First-principles data

| Formula | Case | Functional | Remark | Intrinsic activation barrier (referenced to the adsorbed reactants) [eV] | TS energy relative to isolated reactants [eV] | Backward activation energy Ea,b [eV] | Effective barrier (largest energy rise from an earlier to a later state along the pathway) [eV] |
|---|---|---|---|---|---|---|---|
| hydroxylated (101) face of α-cristobalite (SiO2) bearing 4.9 Q³ silanols per nm² | etch step (*O)3SiF + CF4(g) → (*O)2SiF2 + *OCF3 (CF4 breaking the Si-O back bond), 1.63 nm² surface cell | HSE06-D3(BJ)//r2SCAN+rVV10 with a CCSD(T) cluster correction | r2SCAN+rVV10 missed its lab check on barriers | 3.86 | 3.69 | 3.24 | 3.86 |